Calculated properties

According to DFT (r2SCAN), the Ni-Au-Ga compound Ni₃Au₂Ga₈ [No. 65] has a hyperbolic window width of 0.00 eV and an average interband ε₂ between 800 and 2500 nm of 40.
At the DFT (r2SCAN) level, Y2FeNi9 [Cmmm] shows a μ_0M_s of 0.44 T and a spin polarization at the Fermi level of -51 %.